First-principles data

We ran HSE06+SOC on p-type transport in orthorhombic Ag5PO4F2 (Amm2) and found that its Seebeck coefficient at 900 K (doping 1e+18 per cm³) is 760 μV/K, its Seebeck coefficient at 900 K (doping 1e+19 per cm³) is 563 μV/K, its Seebeck coefficient at 900 K (doping 1e+20 per cm³) is 365 μV/K and its Seebeck coefficient at 900 K (doping 1e+21 per cm³) is 166 μV/K.
We ran HSE06+SOC on p-type transport in monoclinic Ga2InSb3 (Cc) and found that its Seebeck coefficient at 900 K (doping 1e+18 per cm³) is 34 μV/K, its Seebeck coefficient at 900 K (doping 1e+19 per cm³) is 332 μV/K and its Seebeck coefficient at 900 K (doping 1e+20 per cm³) is 170 μV/K.
We ran HSE06+SOC on p-type transport in orthorhombic SnAg2SrSe4 (I222) and found that its Seebeck coefficient at 900 K (doping 1e+18 per cm³) is 324 μV/K, its Seebeck coefficient at 900 K (doping 1e+19 per cm³) is 313 μV/K and its Seebeck coefficient at 900 K (doping 1e+20 per cm³) is 140 μV/K.
We ran HSE06+SOC on electrons in the conduction band of orthorhombic PdCs2As2 (Cmcm) and found that its Seebeck coefficient at 900 K (doping 1e+18 per cm³) is -722 μV/K, its Seebeck coefficient at 900 K (doping 1e+19 per cm³) is -528 μV/K, its Seebeck coefficient at 900 K (doping 1e+20 per cm³) is -331 μV/K and its Seebeck coefficient at 900 K (doping 1e+21 per cm³) is -141 μV/K.
We ran r2SCAN+SOC on electrons in the conduction band of B1 PbTe (remark: The undoped crystal's own electrons and holes change the coefficient by 10 μV/K or more up to 10¹⁸ per cm³ at 300 K, up to 10¹⁹ at 600 K and up to 10¹⁹ at 900 K, and the second set's often at heavier doping and lower temperature too. Those values hang on the gap, and on giving electrons and holes the same relaxation time. r2SCAN usually makes a gap too narrow. HSE06 gives these bands a gap of 0.20 eV) and found that its Seebeck coefficient at 900 K (doping 1e+18 per cm³) is -9 μV/K, its Seebeck coefficient at 900 K (doping 1e+19 per cm³) is -70 μV/K and its Seebeck coefficient at 900 K (doping 1e+20 per cm³) is -128 μV/K.
When electrons in CsLiBr2 (P4/nmm) is calculated with HSE06+SOC, the Seebeck coefficient at 900 K (doping 1e+18 per cm³) is -505 μV/K, the Seebeck coefficient at 900 K (doping 1e+19 per cm³) is -310 μV/K and the Seebeck coefficient at 900 K (doping 1e+20 per cm³) is -135 μV/K.
We ran HSE06+SOC on p-type transport in monoclinic ordered Hf0.5Zr0.5O2 (P21) and found that its Seebeck coefficient at 900 K (doping 1e+18 per cm³) is 826 μV/K, its Seebeck coefficient at 900 K (doping 1e+19 per cm³) is 628 μV/K, its Seebeck coefficient at 900 K (doping 1e+20 per cm³) is 431 μV/K and its Seebeck coefficient at 900 K (doping 1e+21 per cm³) is 242 μV/K.
When p-type transport in monoclinic Ga2Te5 (Cc) is calculated with r2SCAN+SOC (remark: The undoped crystal's own electrons and holes change the coefficient by 10 μV/K or more up to 10¹⁹ per cm³ at 900 K, and the second set's often at heavier doping and lower temperature too. Those values hang on the gap, and on giving electrons and holes the same relaxation time. r2SCAN usually makes a gap too narrow. HSE06 gives these bands a gap of 1.11 eV), the Seebeck coefficient at 900 K (doping 1e+18 per cm³) is 142 μV/K, the Seebeck coefficient at 900 K (doping 1e+19 per cm³) is 494 μV/K, the Seebeck coefficient at 900 K (doping 1e+20 per cm³) is 321 μV/K and the Seebeck coefficient at 900 K (doping 1e+21 per cm³) is 128 μV/K.
When electrons in Ca4O3F2 (C2/m) is calculated with r2SCAN+SOC, the Seebeck coefficient at 900 K (doping 1e+18 per cm³) is -602 μV/K, the Seebeck coefficient at 900 K (doping 1e+19 per cm³) is -406 μV/K, the Seebeck coefficient at 900 K (doping 1e+20 per cm³) is -226 μV/K and the Seebeck coefficient at 900 K (doping 1e+21 per cm³) is -93 μV/K.
When p-type transport in triclinic BaSiTe3 (P-1) is calculated with r2SCAN+SOC (remark: The undoped crystal's own electrons and holes change the coefficient by 10 μV/K or more up to 10¹⁸ per cm³ at 900 K, and the second set's often at heavier doping and lower temperature too. Those values hang on the gap, and on giving electrons and holes the same relaxation time. r2SCAN usually makes a gap too narrow. HSE06 gives these bands a gap of 1.43 eV), the Seebeck coefficient at 900 K (doping 1e+18 per cm³) is 581 μV/K, the Seebeck coefficient at 900 K (doping 1e+19 per cm³) is 486 μV/K, the Seebeck coefficient at 900 K (doping 1e+20 per cm³) is 292 μV/K and the Seebeck coefficient at 900 K (doping 1e+21 per cm³) is 110 μV/K.
When electrons in the conduction band of α-cristobalite GeO2 is calculated with HSE06+SOC, the Seebeck coefficient at 900 K (doping 1e+18 per cm³) is -533 μV/K, the Seebeck coefficient at 900 K (doping 1e+19 per cm³) is -337 μV/K and the Seebeck coefficient at 900 K (doping 1e+20 per cm³) is -155 μV/K.
We ran r2SCAN+SOC on electrons in the conduction band of orthorhombic ZnMgLa2S5 (Cmc21) and found that its Seebeck coefficient at 900 K (doping 1e+18 per cm³) is -599 μV/K, its Seebeck coefficient at 900 K (doping 1e+19 per cm³) is -401 μV/K, its Seebeck coefficient at 900 K (doping 1e+20 per cm³) is -209 μV/K and its Seebeck coefficient at 900 K (doping 1e+21 per cm³) is -57 μV/K.
We ran r2SCAN+SOC on holes in Pd2OF2 (I41/amd) (remark: The undoped crystal's own electrons and holes change the coefficient by 10 μV/K or more up to 10¹⁹ per cm³ at 900 K, and the second set's often at heavier doping and lower temperature too. Those values, of which some even have their sign reversed, hang on the gap, and on giving electrons and holes the same relaxation time. r2SCAN usually makes a gap too narrow. HSE06 gives these bands a gap of 2.87 eV; The holes are so heavy that they may hop rather than move in bands, which the calculation assumes) and found that its Seebeck coefficient at 900 K (doping 1e+18 per cm³) is -235 μV/K, its Seebeck coefficient at 900 K (doping 1e+19 per cm³) is 594 μV/K, its Seebeck coefficient at 900 K (doping 1e+20 per cm³) is 499 μV/K and its Seebeck coefficient at 900 K (doping 1e+21 per cm³) is 300 μV/K.
We ran HSE06+SOC on p-type transport in orthorhombic ZrAlCuS4 (Imma) and found that its Seebeck coefficient at 900 K (doping 1e+18 per cm³) is 493 μV/K, its Seebeck coefficient at 900 K (doping 1e+19 per cm³) is 503 μV/K, its Seebeck coefficient at 900 K (doping 1e+20 per cm³) is 310 μV/K and its Seebeck coefficient at 900 K (doping 1e+21 per cm³) is 131 μV/K.
When p-type transport in tetragonal Ga2MgTe4 (I-4) is calculated with r2SCAN+SOC, the Seebeck coefficient at 900 K (doping 1e+18 per cm³) is 665 μV/K, the Seebeck coefficient at 900 K (doping 1e+19 per cm³) is 468 μV/K, the Seebeck coefficient at 900 K (doping 1e+20 per cm³) is 274 μV/K and the Seebeck coefficient at 900 K (doping 1e+21 per cm³) is 110 μV/K.
We ran HSE06+SOC on electrons in SbSe2 (C2/m) and found that its Seebeck coefficient at 900 K (doping 1e+18 per cm³) is -577 μV/K, its Seebeck coefficient at 900 K (doping 1e+19 per cm³) is -401 μV/K, its Seebeck coefficient at 900 K (doping 1e+20 per cm³) is -224 μV/K and its Seebeck coefficient at 900 K (doping 1e+21 per cm³) is -89 μV/K.
When electrons in Bi(SO3)F (P21/m) is calculated with r2SCAN+SOC, the Seebeck coefficient at 900 K (doping 1e+18 per cm³) is -731 μV/K, the Seebeck coefficient at 900 K (doping 1e+19 per cm³) is -533 μV/K, the Seebeck coefficient at 900 K (doping 1e+20 per cm³) is -336 μV/K and the Seebeck coefficient at 900 K (doping 1e+21 per cm³) is -155 μV/K.
We ran HSE06+SOC on electrons in the conduction band of β-K2CO3 and found that its Seebeck coefficient at 900 K (doping 1e+18 per cm³) is -569 μV/K, its Seebeck coefficient at 900 K (doping 1e+19 per cm³) is -372 μV/K and its Seebeck coefficient at 900 K (doping 1e+20 per cm³) is -184 μV/K.
We ran r2SCAN+SOC on p-type transport in orthorhombic ZnSr2P2 (Cmc21) and found that its Seebeck coefficient at 900 K (doping 1e+18 per cm³) is 612 μV/K, its Seebeck coefficient at 900 K (doping 1e+19 per cm³) is 421 μV/K, its Seebeck coefficient at 900 K (doping 1e+20 per cm³) is 239 μV/K and its Seebeck coefficient at 900 K (doping 1e+21 per cm³) is 108 μV/K.
We ran HSE06 hybrid DFT on p-type transport in zircon-type VHoO4 and found that its Seebeck coefficient at 900 K (doping 1e+18 per cm³) is 873 μV/K, its Seebeck coefficient at 900 K (doping 1e+19 per cm³) is 674 μV/K, its Seebeck coefficient at 900 K (doping 1e+20 per cm³) is 476 μV/K and its Seebeck coefficient at 900 K (doping 1e+21 per cm³) is 282 μV/K.
We ran r2SCAN+SOC on electrons in the conduction band of orthorhombic LaTe2 (Pma2) (remark: The undoped crystal's own electrons and holes change the coefficient by 10 μV/K or more up to 10²⁰ per cm³ at 300 K, up to 10²⁰ at 600 K and up to 10²¹ at 900 K, and the second set's often at heavier doping and lower temperature too. Those values, of which some even have their sign reversed, hang on the overlap, and on giving electrons and holes the same relaxation time. r2SCAN can close a real gap. HSE06 gives these bands no gap) and found that its Seebeck coefficient at 900 K (doping 1e+18 per cm³) is 72 μV/K, its Seebeck coefficient at 900 K (doping 1e+19 per cm³) is 71 μV/K, its Seebeck coefficient at 900 K (doping 1e+20 per cm³) is 55 μV/K and its Seebeck coefficient at 900 K (doping 1e+21 per cm³) is -66 μV/K.
We ran r2SCAN+SOC on electrons in orpiment (As2S3) (P21/c) and found that its Seebeck coefficient at 900 K (doping 1e+18 per cm³) is -750 μV/K, its Seebeck coefficient at 900 K (doping 1e+19 per cm³) is -551 μV/K, its Seebeck coefficient at 900 K (doping 1e+20 per cm³) is -353 μV/K and its Seebeck coefficient at 900 K (doping 1e+21 per cm³) is -158 μV/K.
We ran r2SCAN+SOC on electrons in the conduction band of triclinic InPSe3S (P1) and found that its Seebeck coefficient at 900 K (doping 1e+18 per cm³) is -642 μV/K, its Seebeck coefficient at 900 K (doping 1e+19 per cm³) is -445 μV/K, its Seebeck coefficient at 900 K (doping 1e+20 per cm³) is -255 μV/K and its Seebeck coefficient at 900 K (doping 1e+21 per cm³) is -113 μV/K.
We ran r2SCAN+SOC on p-type transport in tetragonal HfBa2S4 (I4/mmm) (remark: The undoped crystal's own electrons and holes change the coefficient by 10 μV/K or more up to 10¹⁸ per cm³ at 900 K, and the second set's often at heavier doping and lower temperature too. Those values hang on the gap, and on giving electrons and holes the same relaxation time. r2SCAN usually makes a gap too narrow. HSE06 gives these bands a gap of 1.62 eV) and found that its Seebeck coefficient at 900 K (doping 1e+18 per cm³) is 565 μV/K, its Seebeck coefficient at 900 K (doping 1e+19 per cm³) is 592 μV/K, its Seebeck coefficient at 900 K (doping 1e+20 per cm³) is 397 μV/K and its Seebeck coefficient at 900 K (doping 1e+21 per cm³) is 208 μV/K.